Calculated properties

* TaAlBa2O6 in Fm-3m: r²SCAN unit-cell parameter a 7.974 Å, mass per unit volume 7.580 g/cm³, average nearest-neighbor distance ⟨d_NN⟩ 2.149 Å
* YInCu2O4 in P-3m1, 1 + 1 superlattice: GGA-PBEsol (remark: doubtful) m_h* (harmonic average over directions) 3.390 m0